Calculated properties

| Crystal | Case | Functional | a-axis phonon thermal conductivity κph [W m-1 K-1] | Lattice thermal conductivity along [010] [W m-1 K-1] | κ_lat (c axis) [W m-1 K-1] |
|---|---|---|---|---|---|
| beta-PrZnPO | T = 600 K | r²SCAN | 5.3 | 5.3 | 3.0 |